Crystal & Symmetry & System & Theory & Remark & Result \\
\hline
wurtzite GaN & P63mc & vacancy of Ga next to a vacancy of N, net spin 1 μB at charge +1 and 0 μB at charge 0 & r²SCAN & such barriers missed their lab check, and real ones can be far lower & ΔEb for electron capture, q = +1 (classical, from potential energy curves along the configuration coordinate) 0.56 eV; Marcus electron-capture barrier, q = +1 0.83 eV; Marcus hole-capture barrier, q = 0 0.06 eV \\
beta-gallium oxide & C2/m, #12 & Ga monovacancy, gallium site having 4 oxygen neighbours, mean distance 1.84 Å, excess of spin-up over spin-down worth 2 μB at charge +1 and 1 μB at charge 0 & HISS & the same atoms are lower as another defect; one charge is never the lowest (negative U); from an extrapolated curve; such barriers missed their lab check, and real ones can be far lower & ΔEb for electron capture, q = +1 (classical, from potential energy curves along the configuration coordinate) 0.50 eV \\